* monoclinic Au1 Cr1 O4 (space group P21/m, No. 11): r2SCAN+U average Bader volume of Au 18.4 Å³, average Bader volume of Cr 7.6 Å³, average Bader volume of O 15.1 Å³
* RbBiMnI6 (space group P312): r2SCAN+U+rVV10 average Bader volume of Rb 30.3 Å³, average Bader volume of Bi 24.6 Å³, average Bader volume of Mn 13.8 Å³, average Bader volume of I 53.2 Å³
* monoclinic C6H21Cl3N2 (space group P21, No. 4): r2SCAN+rVV10 average Bader volume of C 9.3 Å³, average Bader volume of H 5.7 Å³, average Bader volume of N 8.9 Å³, average Bader volume of Cl 34.4 Å³
* orthorhombic Ca3 Ge3 Ir1 (space group Cmcm, No. 63): r2SCAN average Bader volume of Ca 14.3 Å³, average Bader volume of Ir 29.7 Å³, average Bader volume of Ge 26.7 Å³
* Cs6Au2IBr3 (space group C2/m): r2SCAN+rVV10 average Bader volume of Cs 41.1 Å³, average Bader volume of Au 52.8 Å³, average Bader volume of I 60.8 Å³, average Bader volume of Br 48.7 Å³
* tetragonal Ag1 In1 Zn1 (space group P4/nmm, No. 129): r2SCAN average Bader volume of Ag 20.5 Å³, average Bader volume of Zn 15.2 Å³, average Bader volume of In 21.8 Å³
* Sc2ZnAl9 (space group P4/mmm): r2SCAN average Bader volume of Sc 11.5 Å³, average Bader volume of Zn 17.3 Å³, average Bader volume of Al 17.9 Å³
* triclinic C13H11FeN2O9 (space group P-1, No. 2): r2SCAN+rVV10 average Bader volume of N 10.3 Å³, average Bader volume of H 4.2 Å³, average Bader volume of Fe 8.1 Å³, average Bader volume of C 8.9 Å³, average Bader volume of O 17.1 Å³
* Ag6InGa5 (space group C2/m): r2SCAN average Bader volume of Ag 18.4 Å³, average Bader volume of In 19.1 Å³, average Bader volume of Ga 16.7 Å³
* monoclinic Ca3 Fe2 Ga2 O10 (space group Pc, No. 7): r2SCAN+U average Bader volume of Ca 11.5 Å³, average Bader volume of Fe 7.2 Å³, average Bader volume of Ga 8.9 Å³, average Bader volume of O 14.4 Å³
* monoclinic C8H4FNO2 (space group P21/c, No. 14): r2SCAN+rVV10 average Bader volume of C 8.7 Å³, average Bader volume of H 5.2 Å³, average Bader volume of O 18.7 Å³, average Bader volume of N 13.2 Å³, average Bader volume of F 16.4 Å³
* monoclinic Ta3 W1 (space group Cm, No. 8): r2SCAN average Bader volume of Ta 16.7 Å³, average Bader volume of W 19.6 Å³